DFT results

Calculations on HfSe₆TaZr (space group Cm) with r²SCAN+D3(BJ) yield a volume per atom of 24.1 Å³ per atom.